Simulation summary

bare Ru(0001), surface Ru atom (bonded to 9 Ru, and to 2 C and Ru of the adsorbate; 0.2 Å above the adsorbate-free surface's top heavy atom; one of 2 alike) beside intact adsorbed tricarbonyl(1,3-cyclohexadiene)ruthenium, coverage 0.99 per nm² | r2SCAN on r2SCAN+rVV10 geometries (remark: at best metastable, as a reacted form is lower) | ground-state Bader charge of Ru: 0.12 e | Bader charge on core-ionised Ru, counting the hole's positive charge: -0.17 e
bare RuAl(110), surface Ru atom (bonded to 6 Al and 4 Ru, and to P of the adsorbate; level with the adsorbate-free surface's top heavy atom; one of 2 alike) beside reacted PCl3 (split into P (on Al and Ru) and 3 × Cl (on Al and Ru)), coverage 1.00 per nm² | r2SCAN on r2SCAN+rVV10 geometries (remark: other products may be lower) | ground-state Bader charge of Ru: -1.61 e | Bader charge on core-ionised Ru, counting the hole's positive charge: -1.54 e | initial-state ΔBE(Ru 3d5/2) range across like atoms (max − min): 0.06 eV